DFT results

pure Cu (fcc) Σ9 (221)[1-10] symmetric tilt boundary, pulled along its normal at 0 K with the lateral lattice held, 40-site bicrystal 2.5 Å across at its narrowest with boundaries 12 Å apart, 450 eV cutoff, strain counted from the clean bicrystal's length; r2SCAN; distance between the Cu-Cu neighbours that the load stretches most (at 0% strain) 2.46 Å; radius of the largest void, to the nearest nucleus (at 0% strain) 1.9 Å